| formula | system | functional | remark | Ga 1s BE shift (initial state only) vs. mean Ga BE of the defect-free film [eV] | initial-state Ga 1s core-level binding energy shift relative to the same atom in the defect-free structure [eV] |
|---|---|---|---|---|---|
| low-density amorphous InGaZnO$_4$ (4.75 g/cm³) | Ga atom (bonded to 4 O; 3.26 Å from the defect) at an O vacancy holding one H (charge +1; as H on metal; the missing O was bonded to 1 Ga and 2 Zn; nearest metals Ga at 1.8 Å, Zn at 2.1 Å, Zn at 2.8 Å, In at 3.1 Å and Ga at 3.7 Å) | r2SCAN meta-GGA | not checked against measurements; a learned potential made the glass; without the cell's charged background, about 0.2 eV higher per unit of positive charge; with the core hole its sign may differ | 0.78 | 0.12 |